First-principles data

## Ir3Ta on amorphous ZrO2
r²SCAN results
remark: a learned potential made the glass; this method failed a lab check: effective work function on HfO₂
effective work function of the metal on the dielectric: 4.51 eV

## Ti (0001) [P6₃/mmc] on CsPbBr₃ (010) [Pnma]
r²SCAN+rVV10 results
remark: this method failed a lab check: work of separation
ideal work of separation: 2.09 J m-2